Computed values

We ran r2SCAN+U on Na$_{4}$SrFe$_{3}$(PO$_{4}$)$_{4}$ (#6) and found that its density is 3.66 g/cm³ and its energy above competing phases is 38 meV/atom. We ran r²SCAN on Mg$_{4}$PdAu$_{3}$ (#229) and found that its density is 9.69 g/cm³, its energy above competing phases is 3 meV/atom, its cohesive energy is 3.29 eV/atom and its states at Fermi level is 0.25 per eV per atom. When CsAcS$_{2}$ (#166) is calculated with r2SCAN+rVV10, the density is 5.09 g/cm³, the energy above competing phases is -114 meV/atom and the cohesive energy is 4.88 eV/atom. When AlTeBr (#58) is calculated with r2SCAN+rVV10, the density is 4.09 g/cm³, the energy above competing phases is -24 meV/atom and the cohesive energy is 3.45 eV/atom. We ran r²SCAN on Zr$_{3}$GeO$_{8}$ (#121) and found that its density is 5.97 g/cm³ and its cohesive energy is 6.91 eV/atom. When Sr5Rh2Pd2Ge4H5F (I-4m2) is calculated with r²SCAN, the density is 5.62 g/cm³, the energy above competing phases is 40 meV/atom, the cohesive energy is 3.93 eV/atom and the states at Fermi level is 0.28 per eV per atom. We ran r²SCAN on DyNiB$_{4}$ (#139) and found that its density is 7.34 g/cm³, its energy above competing phases is -34 meV/atom and its states at Fermi level is 0.28 per eV per atom. We ran r2SCAN+rVV10 on Ag$_{2}$ZnGa (#25) and found that its density is 9.15 g/cm³, its energy above competing phases is 52 meV/atom, its cohesive energy is 2.75 eV/atom and its states at Fermi level is 0.25 per eV per atom. We ran r²SCAN on CuAlSi$_{2}$As$_{4}$ (#112) and found that its density is 4.40 g/cm³, its energy above competing phases is 12 meV/atom and its cohesive energy is 3.77 eV/atom. We ran r²SCAN on LaScTe$_{3}$ (#62) and found that its density is 5.86 g/cm³, its energy above competing phases is 2 meV/atom and its cohesive energy is 4.62 eV/atom. When CaV$_{2}$O$_{4}$ (#2) is calculated with r2SCAN+U, the density is 4.10 g/cm³ and the energy above competing phases is 31 meV/atom. When Cs2In2TeS3 (C2/c) is calculated with r2SCAN+rVV10, the density is 4.30 g/cm³, the energy above competing phases is 6 meV/atom and the cohesive energy is 3.46 eV/atom. When MgSi11C11 (P3m1) is calculated with GGA-PBEsol, the density is 3.19 g/cm³ and the energy above competing phases is 20 meV/atom. When Re$_{2}$AgB$_{3}$ (#164) (no spin) is calculated with r2SCAN+rVV10, the density is 13.06 g/cm³, the cohesive energy is 6.65 eV/atom and the states at Fermi level is 0.30 per eV per atom. We ran r²SCAN on Li$_{3}$C$_{12}$Te (#164) and found that its density is 2.54 g/cm³, its energy above competing phases is 46 meV/atom, its cohesive energy is 6.34 eV/atom and its states at Fermi level is 0.14 per eV per atom. We ran r²SCAN on Zn2SnSi2As2Se (P-4m2) and found that its density is 4.75 g/cm³, its energy above competing phases is 108 meV/atom and its cohesive energy is 3.22 eV/atom. We ran r2SCAN+rVV10 on BiTe (bismuth monotelluride) (#166) and found that its density is 8.44 g/cm³, its energy above competing phases is 235 meV/atom, its cohesive energy is 2.52 eV/atom and its states at Fermi level is 0.61 per eV per atom. When BiTe (tsumoite, P-3m1) is measured, the density is 8.16 g/cm³ (natural mineral, directly measured). We ran r²SCAN on CaFe2O4-type BaGd$_{2}$O$_{4}$ and found that its density is 7.57 g/cm³, its energy above competing phases is -32 meV/atom and its cohesive energy is 6.54 eV/atom. When MgGaAlO$_{4}$ (#74) is calculated with r²SCAN, the density is 4.51 g/cm³, the energy above competing phases is 21 meV/atom and the cohesive energy is 5.61 eV/atom. When BiMgO3 (R3) is calculated with r²SCAN, the density is 7.41 g/cm³, the energy above competing phases is 76 meV/atom and the cohesive energy is 4.28 eV/atom. We ran r2SCAN+rVV10 on Cs$_{4}$SeCl$_{2}$ (#65) and found that its density is 3.35 g/cm³, its energy above competing phases is 119 meV/atom and its cohesive energy is 2.99 eV/atom. We ran r2SCAN+rVV10 on SnBi$_{6}$Sb$_{2}$Se (#160) and found that its density is 8.55 g/cm³, its energy above competing phases is 19 meV/atom, its cohesive energy is 2.79 eV/atom and its states at Fermi level is 0.04 per eV per atom. When DyInO$_{3}$ (dysprosium indate) (#148) is calculated with r²SCAN, the density is 7.93 g/cm³ and the energy above competing phases is 53 meV/atom. When ordered Mg$_{0.2}$Zn$_{0.8}$Te (#156) is calculated with r2SCAN+rVV10, the density is 5.27 g/cm³, the energy above competing phases is 17 meV/atom and the cohesive energy is 2.72 eV/atom.